Simulation summary

At the DFT (r2SCAN) level, monoclinic Cu2 Si2 Zn1 in C2/m, no. 12 (constrained to the Ag2ZnSi2 lattice) shows a density of states within about 0.2 eV of the Fermi level of 0.406 states/eV per atom.
At the hybrid DFT (HSE06) level, tetragonal Ga2 In1 Se4 in P-42m, no. 111 (+2.4% biaxial strain parallel to (100)) shows a density of states within about 0.2 eV of the Fermi level of 0.261 states/eV per atom.